First-principles data

MnFe4Ga [P3m1] by r2SCAN → site magnetic moment (max.) 2.65 μ_B, μ$_{0M}$ 2.00 T, magnitude of the spin polarisation P at the Fermi energy 4 %, energy advantage of parallel spin alignment over the best alternative arrangement 40 meV per magnetic atom
monoclinic SrMo$_{5}$O$_{8}$ [P2$_{1}$/c, no. 14] by r2SCAN → ΔH$_{f}$ -2.2 eV per atom
tetragonal Ag$_{2}$InGaS$_{4}$ [I-4, no. 82] by r2SCAN+rVV10 → elongation of the equilibrium morphology 1.21, flatness of the crystal's equilibrium form 1, fraction of the Wulff shape covered by the predominant {hkl} family 52 %, Wulff-shape surface energy Σγ_hkl A$_{hkl}$/ΣA_hkl 0.59 J m-2, energy of formation for a particle 5 nanometres in size -0.479 eV per atom, sphericity of the Wulff shape 0.92
orthorhombic Rb$_{2}$SiAs$_{2}$ [Ibam, no. 72] by r2SCAN+rVV10 → ΔH$_{f}$ -0.6 eV per atom
orthorhombic BiO(NO$_{3}$) [Pcca, no. 54] by HSE06 → theoretical E$_{g}$ (direct) 4.16 eV
tetragonal Zn$_{4}$TeSe$_{2}$S [I-42m, no. 121] by the Wannier-Mott model (on r2SCAN's masses and permittivity) (remark: by the Wannier-Mott model) → theoretical binding energy of the exciton associated with the optical gap 0.03 eV
cubic La$_{3}$Ga [Pm-3m, no. 221] by PBEsol → modulus of rigidity (G) 22 GPa, Young's modulus E 56 GPa
monoclinic YCu$_{2}$Te$_{3}$ [C2/m, no. 12], (201) face by r2SCAN+rVV10 → γ$_{surf}$ 0.5 J m-2
AcPt3 [P63/mmc] by r2SCAN → ρ 16.74 g/cm³, ΔE vs. competing phases 23 meV atom⁻¹, atomization energy per atom 6.11 eV per atom, electronic DOS g(E$_{F}$) 0.60 per eV per atom
trigonal Bi$_{4}$SiTe$_{7}$ [P-3m1, no. 164], neutral silicon-site vacancy, Si-rich by r2SCAN+rVV10 → formation enthalpy -0.3 eV
orthorhombic Sc$_{2}$SbSe [Pmmn, no. 59], (012) face by r2SCAN+rVV10 → γ$_{surf}$ 1.1 J m-2
rhombohedral Ca$_{2}$Mg$_{2}$Zn$_{15}$ [R-3m, no. 166] by r2SCAN → modulus of rigidity (G) 43 GPa, Young's modulus E 109 GPa
tetragonal Ag$_{4}$Si [I4/m, no. 87] by r2SCAN → ΔH$_{f}$ 0.2 eV per atom
trigonal Ca$_{7}$Ti$_{8}$SnTe$_{8}$O$_{48}$ [P312, no. 149] by r2SCANh → ΔH$_{f}$ -2.4 eV per atom
monoclinic Pd$_{5}$Se$_{2}$ [C2/c, no. 15] by r2SCAN → theoretical bandgap energy 0.0 eV
SrYCuTe3 [Cmcm] by r2SCAN+rVV10 → ρ 5.87 g/cm³, ΔE vs. competing phases -18 meV atom⁻¹, atomization energy per atom 4.41 eV per atom
rhombohedral LaGd$_{2}$Ni$_{9}$ [R-3m, no. 166] by r2SCAN → ρ 9.34 g/cm³, ΔE vs. competing phases 5 meV atom⁻¹, atomization energy per atom 4.79 eV per atom, electronic DOS g(E$_{F}$) 0.77 per eV per atom
hexagonal BaPt$_{5}$ [P6/mmm, no. 191] by r2SCAN → mean atomic volume 19 Å³/atom
BeGeAs2 [I-42d] by DD-r2SCANH with spin-orbit coupling → theoretical bandgap energy 1.2 eV
W2B [I4/mcm], (001) surface by RPBE → γ$_{surf}$ 2.8 J m-2
HfGeO4 [I41/a] by r2SCAN → electron effective mass in the lightest direction 0.68 m0, maximum directional electron effective mass 2.21 m0, vertical energy gap from the conduction band edge to the next band up 0.80 eV, minimum interband spacing to the next-higher band over near-edge electron states 0.63 eV, energy of the lowest opposite-spin conduction state above the conduction band minimum 0.00 eV, smallest principal effective mass of holes 2.29 m0
monoclinic SrPt(PO$_{4}$)$_{2}$ [C2/m, no. 12] by r2SCAN+rVV10 → ρ 5.24 g/cm³, ΔE vs. competing phases 0 meV atom⁻¹, atomization energy per atom 5.41 eV per atom
Ti4GeSb2 [I4/mcm], (110) surface by r2SCAN → ΔE$_{ads}$ of undissociated NH$_{3}$ at the r²SCAN level -0.95 eV
rhombohedral Bi$_{3}$Se$_{2}$ [R-3m, no. 166], (01-15) face by r2SCAN+rVV10 → γ$_{surf}$ 0.3 J m-2
rhombohedral ScInTe$_{3}$ [R3m, no. 160] by r2SCAN+rVV10 → ΔH$_{f}$ -0.7 eV per atom
orthorhombic TiGeSi [Cmcm, no. 63], (010) face, slab: large by learned potential, on a structure that it relaxed and DFT didn't → MLIP adsorption energy of O (MLIP-relaxed structure, no DFT relaxation) 0.21 eV
orthorhombic Ag$_{3}$AsSe$_{4}$ [Pmn2$_{1}$, no. 31] by r2SCAN+rVV10 → ρ 6.02 g/cm³, ΔE vs. competing phases 39 meV atom⁻¹, atomization energy per atom 3.00 eV per atom
alpha-Ta2C [P-3m1] by r2SCAN → surface energy γ of the lowest-energy face in its most stable termination 3.13 J m-2, electron work function for the energetically most favorable surface orientation and termination 4.95 eV
MoSb2O6 [Fmm2] by r2SCAN+rVV10 → total magnetic moment per atom 0.0 Bohr magnetons per atom
hexagonal KAg$_{2}$In$_{3}$ [P6/mmm, no. 191] by r2SCAN → ρ 6.54 g/cm³, ΔE vs. competing phases 70 meV atom⁻¹, atomization energy per atom 2.40 eV per atom, electronic DOS g(E$_{F}$) 0.42 per eV per atom
rhombohedral Al$_{2}$Hf$_{5}$N$_{3}$ [R-3m, no. 166], neutral aluminum-site vacancy by r2SCAN → total magnetic moment difference (cell with one vacancy minus perfect cell) 0.00 μ_B
orthorhombic La$_{3}$NS$_{3}$ [Pnma, no. 62] by derived from HSE06, and from the study of doping limits (r2SCAN, against HSE06's band edges) → separation of the n-type and p-type Fermi-level pinning energies 1.50 eV